{"compound": "Tl2GaGe2Si2BO12 (100)", "space_group": "#80", "method": "DFT-r2SCAN", "surface energy [J/m²]": 0.79}
{"compound": "ZnTiN2 (01-11)", "space_group": "#156", "method": "DFT-r2SCAN", "remark": "may be polar", "surface energy [J/m²]": 1.52}
{"compound": "HfTiNb2", "space_group": "F-43m", "system": "(310) surface", "method": "DFT-r2SCAN", "surface energy [J/m²]": 2.03}
{"compound": "Ni3GaTe2", "space_group": "R3m", "system": "(0001) surface, no spin", "method": "r2SCAN+rVV10", "surface energy [J/m²]": 0.21}